First-principles data

When Fe5Ir (space group P4/mmm) is calculated with r2SCAN, the volume is 12.3 Å³ per atom.

When ScZr2Ru2 (space group Cmcm) is calculated with r2SCAN, the resistivity times mean free path along worst axis is 48.1 ×10⁻¹⁶ Ω m².